{"compound": "α-cristobalite SiO2(101) with 4.9 single silanols per nm²", "system": "band of the O-H stretch of weakly hydrogen-bonded OH bonded to Si (the higher in wavenumber of 2 such; 2 modes per cell) at the reacting site before the step O-H* + SiMe2(NMe2)2 → O-SiMe2(NMe2)* + HNMe2, 1.6 nm² cell", "method": "r2SCAN+rVV10", "remark": "such values missed their lab check in r2SCAN+rVV10", "harmonic wavenumber (intensity-weighted mean) [cm-1]": 3773, "harmonic wavenumber with D in place of H [cm-1]": 2748}